Computed values

When MoPt2Ag (P4/mmm) is calculated with HISS+SOC, the density of states within about 0.2 eV of the Fermi energy is 0.403 states/eV per atom and the mean carrier speed at the Fermi energy is 6.530 10⁵ m/s. When InAl4N3As2 (R3m, rhombohedral) is calculated with vdW-DF2, the density of states within about 0.2 eV of the Fermi energy is 0.112 states/eV per atom. We ran HISS on Tl4AsBi3 (P-43m) and found that its density of states within about 0.2 eV of the Fermi energy is 0.110 states/eV per atom, its Hill shear modulus is 14.48 GPa, its Young's modulus (Voigt–Reuss–Hill average) is 38.53 GPa, its elastic stiffness constant C11 is 51.58 GPa, its elastic stiffness constant C12 is 30.87 GPa and its elastic stiffness constant C44 is 18.13 GPa. We ran HSE on Hf4InGeN2 (P-6m2, hexagonal) and found that its density of states within about 0.2 eV of the Fermi energy is 0.306 states/eV per atom. We ran HSE on IrO2 (iridium oxide) (P4_2/mnm, tetragonal) (+1% strain applied along the [100] axis) and found that its density of states within about 0.2 eV of the Fermi energy is 0.376 states/eV per atom, its strain energy is 0.420 meV/atom and its σ_uniaxial (tensile > 0) is 1.299 GPa. When PtAu5 (Cmmm, orthorhombic) ((100) in-plane biaxial strain of -1.2%) is calculated with rMS-RPBEl, the density of states within about 0.2 eV of the Fermi energy is 0.310 states/eV per atom, the strain energy is 2.024 meV/atom and the mean in-plane normal stress in the tension-positive convention is -1.889 GPa. We ran BEEF-vdW on V6Nb (R-3) and found that its density of states within about 0.2 eV of the Fermi energy is 1.697 states/eV per atom. We ran mBEEF on SnSe (tin selenide) (P3m1, trigonal) (in the SnS lattice) and found that its density of states within about 0.2 eV of the Fermi energy is 0.093 states/eV per atom. When VTaSi (P4/nmm, tetragonal) (in the HfTaSi lattice) is calculated with r²SCAN, the density of states within about 0.2 eV of the Fermi energy is 0.864 states/eV per atom, the ħω_p (directional average) is 3.444 eV, the Drude plasma frequency for light polarized in the basal plane is 3.867 eV, the Drude plasma frequency for light polarized along c is 2.384 eV, the (ρλ)_avg over directions is 13.89 10⁻¹⁶ Ω m² and the in-plane ρλ product is 11.80 10⁻¹⁶ Ω m². When Zr2VMo2 (R-3m, rhombohedral) is calculated with GGA-PBEsol, the density of states within about 0.2 eV of the Fermi energy is 1.151 states/eV per atom, the Hill shear modulus is 36.64 GPa, the Young's modulus (Voigt–Reuss–Hill average) is 102.1 GPa, the elastic stiffness constant C11 is 194.4 GPa, the elastic stiffness constant C12 is 127.8 GPa and the elastic stiffness constant C13 is 138.3 GPa. We ran HSE03 on Co7Al2 (P-3m1, trigonal) and found that its density of states within about 0.2 eV of the Fermi energy is 0.332 states/eV per atom, its near-E_F spin polarization is -28.37 % and its maximum atom-resolved spin moment is 2.300 Bohr magnetons. When BaAl2Ga2 (I4/mmm) is calculated with GGA-PBEsol, the density of states within about 0.2 eV of the Fermi energy is 0.257 states/eV per atom, the ħω_p (directional average) is 3.853 eV, the Drude plasma frequency for light polarized in the basal plane is 4.303 eV, the Drude plasma frequency for light polarized along c is 2.739 eV, the (ρλ)_avg over directions is 23.56 10⁻¹⁶ Ω m² and the in-plane ρλ product is 19.59 10⁻¹⁶ Ω m².